the gas-phase oxidative addition CuCl + SiH4 → CuH(SiH3)Cl was studied in r2SCAN-D4//ωB97X-D3(BJ) (remark: the same calculation in ωB97M-V missed its lab check on transition metals' reaction enthalpies; a species has a lower, rearranged form; a species is a high-lying triplet, not what would really form), where its reaction enthalpy at 298 K equals 127.6 kJ/mol.
the gas-phase reaction ZrCl4 + HI → ZrCl3I + HCl was studied in ωB97M-V//ωB97X-D3(BJ) (remark: this method missed its lab check on transition metals' reaction enthalpies), where its reaction enthalpy at 298 K equals 16.7 kJ/mol, its Gibbs energy of reaction at 100 °C and 1 bar equals 14.3 kJ/mol, its Gibbs energy of reaction at 200 °C and 1 bar equals 13.9 kJ/mol, its Gibbs energy of reaction at 300 °C and 1 bar equals 13.5 kJ/mol and its Gibbs energy of reaction at 400 °C and 1 bar equals 13.3 kJ/mol.
Within PBE0-D3(BJ), the gas-phase reaction Ni(Me-amd)2 → NiH(Me-amd) + CH3NC(CH3)NCH2 (Me-amd: N,N'-dimethylacetamidinate) (remark: not checked against measurements; a ground state's spin is unsure) is found to have a reaction enthalpy at 298 K of 274.7 kJ/mol and a reaction entropy at 298 K and 1 bar of 218 J/(mol K).
Within r2SCAN-D4//ωB97X-D3(BJ), the gas-phase oxidative addition Rh(C2H4)Cp + H2O → RhH(C2H4)Cp(OH) (remark: the same calculation in ωB97M-V missed its lab check on transition metals' reaction enthalpies) is found to have a reaction enthalpy at 298 K of -46.9 kJ/mol.